LiI (Fm-3m) was studied in r2SCAN, where its relative total energy of the zincblende (ZB) structure equals -22 meV per atom.